crystal & symmetry & case & functional & remark & result \\
\hline
monoclinic HfO$_2$(001) hydroxylated to 7.6 bridged OH groups/nm² & - & O atom (bonded to Ru, and to Hf of the surface) of intact adsorbed RuO4, coverage 0.95 per nm² & PBEsol ΔSCF on r2SCAN+rVV10 geometries & not checked against measurements; less sure, as electrons probably drifted into a level that the hole pulls down & O 1s binding energy shift relative to O bonded to Ru in gas-phase RuO$_4$ -2.28 eV \\
amorphous SiOₓ with x = 1.75 (modelled as Si40O70) & - & reaction Si-Si + HCl → Si-Cl + H-Si of one molecule with one Si-Si bond, at one 2.35 Å bond picked for a low transition state, with the attacked Si bonded to 3 O and 1 Si, and the leaving Si to 3 O and 1 Si at angles of 105°, 112° and 116° to the bond & r2SCAN+rVV10 & not checked against measurements; the glass is a bond-switching model & relative energy ΔE of the reactant complex (free gas + empty glass = 0) -0.49 eV \\
Si-site vacancy close to the interface of a HfO$_2$/SiO$_2$ bilayer on Si(110) & - & 6.5 Å into the Si from interface 1, the upper (110) face of Si against SiO2, at a site bonded to 4 Si, Fermi level at the VBM of Si, against Si & hybrid DFT (HSE06) & one site in one model; a nearby site is lower; a lower state of another sort isn't counted; not checked against measurements & formation energy of the +2 charge state 3.66 eV; formation energy of the +1 charge state 3.46 eV; formation energy of the -1 charge state 4.34 eV \\
initially clean, unterminated 4H-SiC(11$\bar{2}$0) after adsorbing 0.9 nm⁻² of S & - & reaction H2S(g) → S(surface) + H2(g), 1.07 nm² cell & r2SCAN+rVV10 & this method missed its lab check on metals & mean reaction energy between zero coverage and this coverage -1.28 eV \\
beta-Ga2O3 & C2/m & C on O's site next to Zr on Ga's site, in its lowest form at each charge & DFT (r2SCAN) & not checked against measurements & relaxation volume in charge state -1 with the Fermi level at the valence band maximum 17.8 Å³; relaxation volume for q = -1, E$_F$ at the CBM 10.6 Å³; linear strain dependence of the formation energy under in-plane biaxial tension on (001), defect charge -1, Fermi level pinned at the valence band edge -303 meV/%; first derivative of the defect formation energy with respect to tensile strain, [100] uniaxial stress, q = -1, Fermi level pinned at the top of the valence band -79 meV/% \\
H interstitial near where SiO$_2$ meets the (1$\bar{1}$00) face of GaN & - & 4.6 Å into the amorphous SiO2 from interface 1, bonded to 1 O at charge +1, bonded to 1 Si at charge -1 & hybrid DFT (HSE06) & one site in one model; one charge is only metastable; its depth differs with its charge; this method missed its lab check; includes rebonding & ΔQ = (Σ m$_i$ ΔR_i²)^½ between charge states +1 and -1 10.9 amu^½ Å \\
HZO (HfZrO$_4$) & No. 7 & Sc substituting for Hf neighboring Y substituting for Zr, polar orthorhombic phase, Hf and Zr in alternate (001) planes, charge -1, spin 1/2, about C1 symmetry, nucleus: Sc with 7 O at 2.11 to 2.33 Å, part of the defect, 2.12 Å from the atom with the most spin & hybrid DFT (HSE06) & not checked against measurements; this charge is never the stable one & e²qQ/h of ⁴⁵Sc -12.6 MHz; nuclear quadrupole coupling asymmetry η 0.24 \\
antiparallel-stacked SnS$_2$ bilayer (interlayer sliding, AbC AcB → AbC BaC) & - & at +2% biaxial strain, sites lettered from the bottom, anions in capitals & optB86b-vdW & not checked against measurements & maximum lateral force per unit area during interlayer sliding 424 MPa \\
an As vacancy near the interface of HfO2 on Ga-terminated GaAs(001) & - & 4.7 Å into the GaAs from interface 1, the upper cation-terminated (001) face of GaAs against HfO2, at a site bonded to 4 Ga & TASK & one site in one model; the defect moves or rebonds away from this site; not converged with the cell's size; the same calculation in HSE06 missed its lab check & defect transition level (-1/-3) above E$_V$ of GaAs 0.91 eV \\
aqueous cleavage of the Si-N bond of SiCl(OH)2-NHSiH3 (a cluster model of nitride with leftover Cl) by F⁻ & - & 3 further explicit waters, etchant at 1 mol/L, associative path & LC-ωPBE-D3(BJ)/SMD//B3LYP-D4 & this method missed its lab check & G$_{rel}$ of the 1st intermediate (adduct, T = 25 °C, referenced to separated reactants) -2.1 kJ/mol; relative Gibbs energy of TS2 (hydrogen transfer, 25 °C, separated reactants as zero) 64.4 kJ/mol; Gibbs energy ΔG of the 2nd intermediate (addition complex) relative to the infinitely separated reactants at 25 °C 60.5 kJ/mol; G(TS3, Si-N breaking) − ΣG(isolated reactants) at 25 °C 72.8 kJ/mol \\
a regular Si-Si bond with added 2 F near the interface of SiO2 on relaxed Si0.25Ge0.75(001) & - & 0.7 Å into the Si0.25Ge0.75 from interface 2 & hybrid DFT (HSE06) & one site in one model; not checked against measurements & binding energy (positive if bound) relative to 2 separate atoms of interstitial F 8.6 Å into the Si0.25Ge0.75 (Fermi level at the VBM of Si0.25Ge0.75) 4.18 eV; binding energy (positive if bound) relative to 2 separate atoms of interstitial F 8.6 Å into the Si0.25Ge0.75 (Fermi level at mid-gap of Si0.25Ge0.75) 3.81 eV; binding energy (positive if bound) relative to 2 separate atoms of interstitial F 8.6 Å into the Si0.25Ge0.75 (Fermi level at the CBM of Si0.25Ge0.75) 2.97 eV \\
initially bare Si(100), with buckled dimers (p(2×2)), then modified (added H: 5.1 per nm²) & - & recoil ejection of H from the surface, kick along the outward normal to the H atom, which has 1 H-Si bond to the surface and is outermost, 1.18 nm² cell at 0 K & DFT (r2SCAN) & Bader's method divides the host's own bonds unreliably & pre-recoil average Bader net charge of the silicon atoms bonded to it 0.69 e \\
tetragonal molybdenum disilicide (MoSi$_2$) & No. 139 & Fe in an interstitial position & RPBE on r2SCAN geometries & not checked against measurements; may not be converged with the cell's size & E$_{sol}$(Fe) vs. bulk Fe 3.29 eV \\
initially bare NiSi(010), in the setting Pnma, whose b is the shortest axis, after adsorbing 7.1 N per nm² & - & reaction NH3(g) → N(surface) + 3/2 H2(g), 1.13 nm² cell & rev-vdW-DF2//r2SCAN+rVV10 & not checked against measurements; a rebuilt layer, which a real surface needn't reach; the starting surface has a lower form & mean reaction energy between zero coverage and this coverage -0.19 eV \\
alpha-quartz germanium dioxide & No. 152 & F substituting for O neighboring Y substituting for Ge, charge -2 & DFT (r2SCAN) & - & 3-atom average of the O net atomic charge (Bader) at 3.5 Å from the defect center -1.26 e; net Bader charge of one germanium atom located 3.7 Å from the centre of the defect 2.48 e; net Bader charge of one germanium atom located 3.9 Å from the centre of the defect 2.51 e; net Bader charge of one oxygen atom located 3.9 Å from the centre of the defect -1.26 e; net Bader charge of one germanium atom located 4.4 Å from the centre of the defect 2.49 e \\
clean bixbyite In$_2$O$_3$(111) surface & - & surface In atom (bonded to 4 O, and to 2 F of the adsorbate; 1.2 Å below the adsorbate-free surface's top heavy atom) beside reacted F2 (split into 2 × F (on In)), coverage 0.56 per nm² & r2SCAN+rVV10 & other products may be lower & shortest In–O bond 2.06 Å; largest bonded In–O distance 2.25 Å; shortest In–F bond length to the adsorbate 2.12 Å; longest surface–adsorbate In–F bond 2.26 Å \\
hexagonal lanthanum oxide & - & Y substituting for La neighboring Zr substituting for La, charge -1 & DFT (r2SCAN) & such values missed their lab check, which had only other elements & La 3d ΔBE (initial state, defective minus perfect crystal, 2-atom average at 3.1 Å from the defect center) -0.09 eV; lanthanum 3d initial-state chemical shift in binding energy, referenced to the perfect lattice and averaged over the 2 atoms in the lower-valued of 2 distinct sets lying 4.5 Å from the centre of the defect -0.29 eV; initial-state chemical shift of the lanthanum 3d binding energy, referenced to the perfect lattice, for the atom with the higher value of 2 distinct kinds lying 4.5 Å from the centre of the defect -0.22 eV \\
Sb substituting for Ru in amorphous Ru$_{80}$P$_{20}$ & - & mean over sites & PBEsol on r2SCAN geometries & not checked against measurements; a learned potential made the glass & E$_{sub}$ (vs. bulk Sb and bulk Ru) 0.17 eV \\
polar Pca2₁ phase of Hf$_{0.5}$Zr$_{0.5}$O$_2$ with 12.5 cat.% Y and compensating vacancies on 3.12% of O sites & - & (001) film at +2% biaxial strain, one quasi-random Hf14Zr14Y4O62 cell, uniform polarization reversal with oxygen crossing the cation planes, through Pbcm & HSE06 on r2SCAN+rVV10 geometries & not checked against measurements & barrier height for polarization switching 199.7 meV per formula unit \\
reaction ZrHCl$_3$* → ZrCl$_3$* + H* on Al-terminated D023-ZrAl$_3$(110) & - & - & optB88-vdW//rev-vdW-DF2 & this method puts whole depositions too far uphill & reaction energy for separately adsorbed reactants and products 0.55 eV \\
As$_2$Se$_3$ glass & - & one He atom, at one cell's bottleneck, centred 2.15 Å from the nearest atom of the undisturbed glass, closest contact He to Se 2.62 Å & r2SCAN on r2SCAN+rVV10 geometries & not checked against measurements; a learned potential made the glass; the top is approximate, as no saddle converged & energy barrier for permeation from the gas phase to the highest saddle point on the most favourable path through the glass 0.53 eV; migration barrier from the lowest-energy site to the highest saddle point on the most favorable path through the glass 0.44 eV \\
single In atom adsorbed at a close-packed step of Ni(100) & - & - & transition-state theory on r2SCAN+rVV10 with RPBE's prefactor & this method missed its lab check on barriers & Γ$_{edge}$ per path for hops along the step foot at 25 °C 4.9e+07 s⁻¹; Γ$_{edge}$ per path for hops along the step foot at 100 °C 4e+08 s⁻¹; Γ$_{edge}$ per path for hops along the step foot at 250 °C 4.5e+09 s⁻¹; Γ$_{edge}$ per path for hops along the step foot at 400 °C 1.7e+10 s⁻¹ \\
a-In-Zn-O (cation ratio In:Zn = 5:1) & - & O atom (of a hydroxyl; neighbours In at 2.15 Å (which has 5 O), In at 2.23 Å (5 O), In at 2.44 Å (6 O); H at 0.983 Å; 0.98 Å from the defect) at interstitial H (charge +1; as a hydroxyl; nearest metals In at 2.6 Å, In at 2.8 Å, In at 2.9 Å, In at 2.9 Å and In at 3.1 Å) & DFT (r2SCAN) & such values missed their lab check; a learned potential made the glass & oxygen-17 quadrupolar coupling C_Q -5.94 MHz; asymmetry parameter of the nuclear quadrupole interaction 0.47 \\
monoclinic GaAl$_7$N$_8$ & No. 8 & Ir substituting for Al, an ordered alloy, on the 4b site with 4 N neighbours at a mean 1.89 Å & hybrid DFT (HSE06) & a charge may not be stable & lowest stable charge state -3 e \\